amorphous HfO<sub>2</sub> surface bearing 6.7 OH groups per nm², tris(cyclopentadienyl)lanthanum adsorbed, A = 1.19 nm² per cell / rev-vdW-DF2//r2SCAN+rVV10 (remark: not checked against measurements; one patch of a glass that a learned potential made) / non-dissociative adsorption energy (negative if bound): -1.31 eV